Simulation summary

chalcopyrite BeSiN2 (I-42d); DSH; calculated bandgap energy 5.71 eV